Calculated properties

crystal	symmetry	case	functional	result
Cd2TeS	P-4m2, #115	-	PBE+D3(BJ)	mean atomic volume 29.3 Å³ per atom
Hf3ZrNb2C3N3	Pm, #6	-	DFT-PBEsol	near-Fermi-level density of states (DOS, window half-width ≈ 0.4 eV) 0.262 states/eV per atom; E_mix (ref. Hf4Nb2C3N3 and Zr4Nb2C3N3, both Pm) 1.445 meV atom⁻¹
NaLiTa2O6	R3, #146	neutral v_Li center, 40-atom supercell, elemental reference states	DFT-PBEsol	energy of formation 4.88 eV
InS	P63/mmc	sheet, 1 layer	DFT (LDA)	electron affinity 4.76 eV